polar orthorhombic (Pca21) ZrO2 with La on 3.12% of the cation sites, Al on 3.12% of the cation sites and compensating vacancies on 1.56% of the O sites, stress-free, one quasi-random Zr30LaAlO63 cell, single domain, axis 1 the long one and 3 along the polarization as counted from fluorite
functional: r2SCAN meta-GGA
remark: not checked against measurements
piezoelectric constant d33: -2.4 pm/V
piezoelectric constant d31: -2.8 pm/V
piezoelectric constant d32: -4.0 pm/V
piezoelectric constant d15: -3.2 pm/V
piezoelectric constant d24: 7.3 pm/V
piezoelectric constant d33,f of a clamped film (along c): -4.49 pm/V

amorphous In-Ga-Zn oxide (In:Ga:Zn = 1:1:4), Ga atom (bonded to 4 O at 1.83 to 1.88 Å), defect-free, quenched sample 1
functional: r2SCAN meta-GGA
remark: such values missed their lab check; a learned potential made the glass
quadrupole coupling C_Q of ⁷¹Ga: 13.2 MHz
field-gradient asymmetry η: 0.73

amorphous InGaZnO4 of low density (4.75 g/cm³), O atom (bonded to 2 Ga and 1 Zn; 2.91 Å from the defect) at an O vacancy holding one H (charge -1; as H on metal; the missing O was bonded to 2 In and 1 Zn; nearest metals In at 2.1 Å, In at 2.1 Å, Zn at 2.2 Å, Zn at 2.7 Å and Zn at 3.6 Å)
functional: r2SCAN meta-GGA
remark: not checked against measurements; a learned potential made the glass; metals trap two of the electrons, and in HSE06 such forms are almost never as stable as charge +1; without the cell's charged background, about 0.2 eV higher per unit of positive charge; with the core hole its sign may differ
initial-state O 1s binding-energy shift (relative to its element's mean in the defect-free film): 0.21 eV
initial-state O 1s binding-energy shift (relative to the same atom without the defect): -0.32 eV

amorphous In-Ga-Zn-O (In:Ga:Zn = 4:1:1), O atom (bonded to 2 In and 1 Ga; 3.95 Å from the defect) at an O vacancy holding one H (charge -1; as H on metal; the missing O was bonded to 3 In and 1 Ga; nearest metals In at 1.6 Å, In at 1.7 Å, In at 2.5 Å, In at 3.3 Å and In at 3.4 Å)
functional: HSE06 on r2SCAN geometries
remark: such values missed their lab check; a learned potential made the glass; it may ionize in a larger cell; metals trap two of the electrons, and in HSE06 such forms are almost never as stable as charge +1
quadrupole coupling C_Q of ¹⁷O: 4.54 MHz

clean (110) surface of Mo, reaction Et* → CH2=CH2* + H* (ligand's decomposition on a metal; following C2H6 → Et* + H), surface cell area 1.12 nm²
functional: r2SCAN+rVV10
zero-point correction to the activation barrier: -0.13 eV
zero-point correction to the reaction energy: -0.11 eV

orthorhombic Y3Cu4Sn4 (space group Immm, no. 71), r²SCAN geometry, a < b < c setting
functional: LAK
ballistic conductance per area (across the (111) plane): 0.256 ×10¹⁵ S/m²

the reaction SiH2N(C(CH3)(NCH3))(CH3)* → SiHN(C(CH3)(NCH3))(CH3)* + H* on Cu(111)
functional: rev-vdW-DF2
remark: not checked against measurements
reaction energy (each species adsorbed separately): 0.23 eV

gas-phase reaction SiMe2Cl2 + H2O → SiMeCl2(OH) + CH4
functional: transition-state theory on ωB97M-V//PBE0-D3(BJ)
remark: not checked against measurements; the barrier from the reactants' complex may be much higher
log10 of the rate per molecule in s⁻¹ under 100 Pa of the co-reactant (200 °C): -18.5
log10 of the rate per molecule in s⁻¹ under 100 Pa of the co-reactant (300 °C): -14.9
log10 of the rate per molecule in s⁻¹ under 100 Pa of the co-reactant (400 °C): -12.3

gaseous CaCl2
functional: PBE0-D3(BJ)
dipole moment: 0.00 D
HOMO energy: -8.35 eV
calculated HOMO-LUMO gap: 6.22 eV
zero-point energy: 4.4 kJ/mol
standard entropy at 298 K: 289 J/(mol K)
harmonic wavenumber of the strongest infrared band: 423 cm-1

Si-doped monoclinic HfO2 (P21/c) with 3.12% of cation sites substituted, fully relaxed, single Hf31SiO64 SQS
functional: HSE06 on r2SCAN+rVV10 geometries
remark: not checked against measurements
highest filled level relative to the polar Pca21 phase's (aligned at the anions): 0.09 eV
lowest empty level relative to the polar Pca21 phase's (aligned at the anions): -0.33 eV

wet-etch step in which aqueous HF2⁻ breaks the Si-O bond of the SiO2 cluster model Si(OSiH3)2Cl-OSiH3, plus 3 explicit H2O, etchant conc. 1 M, proceeding associatively
functional: r2SCAN-D4/SMD//B3LYP-D4
remark: this method missed its lab check; the change with temperature is unreliable
log10 of the Eyring rate per bond in s⁻¹ (80 °C, 1 mol/L of etchant): 4.4

Ta_2 cluster on monolayer WS2, most stable horizontal arrangement
functional: r2SCAN+rVV10
shortest Ta-Ta distance within the cluster: 2.35 Å
shortest distance to a surface S atom: 2.31 Å
net Bader charge on the cluster: 1.13 e
net Hirshfeld spin moment on the cluster: 0.4 μB
adhesion energy against the free cluster frozen in this shape (positive if bound): 3.18 eV

SiBr3(ads) on TiSi(210) (Si-term., b < c < a)
functional: rev-vdW-DF2
remark: this method missed its lab check; some starts fell apart, so it may be short-lived
formation energy (against HBr(g), SiH4(g) and H2(g)): -4.25 eV

GaMe3 adsorbed on hydroxylated bixbyite In2O3(111), with 3.4 bridging OH per nm², not dissociated, surface concentration 0.56E14 cm-2
functional: HSE06-D3//r2SCAN+rVV10
remark: not checked against measurements; at best metastable, as a reacted form is lower in r2SCAN+rVV10
adsorption energy (negative if bound): -1.56 eV

O vacancy near the interface of the (001) face of monoclinic HfO2 on amorphous SiO2, 2.5 Å into the monoclinic HfO2 from interface 1, total charge 0, reaction: among the atoms of the O vacancy + H2, a step that breaks Hf-H and forms Hf-H and Hf-H
functional: r2SCAN+rVV10
remark: one path at one site in one model; a more direct path may be much lower; the start was held apart, and is no minimum; a doubtful saddle; no saddle lies above both ends; not checked against measurements
forward barrier: 0.00 eV

gaseous SiHCl2⁻, singlet, anion of: dichlorosilyl radical
functional: ωB97X-D3(BJ)
zero-point energy: 0.277 eV

a 2-atom Ta cluster on monolayer WSe2, lowest flat-lying form
functional: r2SCAN+rVV10
remark: the flat form isn't level
shortest Ta-Ta distance within the cluster: 2.32 Å
shortest distance to a surface Se atom: 2.48 Å
net Bader charge on the cluster: 0.85 e
net Hirshfeld spin moment on the cluster: 0.3 μB
adhesion energy against the free cluster frozen in this shape (positive if bound): 2.56 eV

reaction H2* + Cl* → HCl* + H* on Ni/Si-terminated NiSi(111)
functional: RPBE//rev-vdW-DF2
activation barrier from the separately adsorbed reactants: 1.31 eV

hexagonal gallium nitride, Ge incorporated on the N sublattice, spin magnetic moments of 0 and 1 μB in charge states +5 and +4, respectively, metastable in charge state +5
functional: HISS
remark: it has rearranged away from the named sites; the same atoms are lower as another defect; one charge is never the lowest (negative U); an unsure charge correction
mass-weighted displacement ΔQ between the charge states (+5/+4): 2.43 amu^½ Å
largest displacement of an atom between the charge states (+5/+4): 0.17 Å

cubic PtAl (space group P213, no. 198), substitutional Al on the Pt sublattice paired with a single Pt vacancy
functional: RPBE
remark: the same calculation in r2SCAN missed its lab check on diffusion in compounds
effective formation energy (stoichiometric crystal at 300 °C): 3.48 eV

non-crystalline In-Zn oxide of metal composition In:Zn = 1:2, O atom (bonded to 4 Zn at 1.94 to 2.02 Å), defect-free quenched configuration #2
functional: HSE06 on r2SCAN geometries
remark: such values missed their lab check; a learned potential made the glass
quadrupole coupling C_Q of ¹⁷O: 2.87 MHz

amorphous In-Ga-Zn-O (In:Ga:Zn = 1:3:6), Zn atom (bonded to 4 O; 3.68 Å from the defect) at an O vacancy (charge +2; the missing O was bonded to 1 Ga and 3 Zn; nearest metals Zn at 2.1 Å, Ga at 2.3 Å, Zn at 2.5 Å, Zn at 2.6 Å and Zn at 3.1 Å)
functional: HSE06 on r2SCAN geometries
remark: such values missed their lab check; a learned potential made the glass; includes a lasting rearrangement of the glass
quadrupole coupling C_Q of ⁶⁷Zn: 37.1 MHz

gas-phase reaction Al(N(CH3)2)(CH3)2 → AlH(CH3)2 + CH3NCH2
functional: transition-state theory on r2SCAN-D4//PBE0-D3(BJ) with Lindemann falloff
remark: the same calculation in ωB97M-V missed its lab check on main-group rates; the saddle lies below the separated products
log10 of the rate constant in s⁻¹ (300 °C, in 100 Pa of N2): -0.3

amorphous SiO2 with 4.1 OH per nm², band of the O-H stretch of hydrogen-bonded OH bonded to Si (the higher in wavenumber of 2 such; one mode per cell) at the reacting site before the step O-H* + SiH3(NiPr2) → O-SiH3* + HNiPr2, 1.5 nm² cell
functional: DFT (PBEsol)
remark: not checked against measurements; one small patch, and a learned potential made the glass
infrared intensity (per cell, field normal to the surface): 1.6 km/mol